We ran OFR2 on AgNaK2O2 (P-4m2, #115) and found that its energy relative to the composition-weighted average of KNaO and KAgO in their P4/nmm forms is 2.651 meV/atom.